DFT results

CuZn (112̄0) (R3̄m), 7.8 Å thick film by LDA => mean NN distance 2.455 angstrom, height difference between the highest and lowest nuclei in the film 6.376 angstrom, minimum nearest-neighbour distance 2.401 angstrom
rhombohedral Al₄C₃ (112̄0), 5.0 Å thick film by PBEsol => mean NN distance 1.954 angstrom, height difference between the highest and lowest nuclei in the film 3.529 angstrom, minimum nearest-neighbour distance 1.926 angstrom